rVV10 predicts that Te substituting for Se (TeSe) (site 3 of 5) in NbMo₃S₃Se₅ [Cm, monoclinic] (1 in 10) has a ΔE_sub of 0.69 eV.

DFT-PBEsol gives C substituting for O (CO) in cubic SrTiO₃ [Pm-3m, cubic] (1 in 24) a ΔE_sub of 8.86 eV.